Calculated properties

Calculations on the etch step (*Si)2(*SiH)SiH + H(g) → (*Si)(*SiH)SiH2 + *Si (H• breaking the Si-Si back bond; doped with P; P in place of a subsurface Si, two bonds from the site) on silicon (100) surface in the 2×1 reconstruction with one hydrogen atom at each end of every dimer (1.18 nm² slab model) with r2SCAN+rVV10 (remark: for very heavy doping, and the dopant's effect is uncertain by about 0.1 eV) yield a length of the new Si-H bond in the product of 1.52 Å.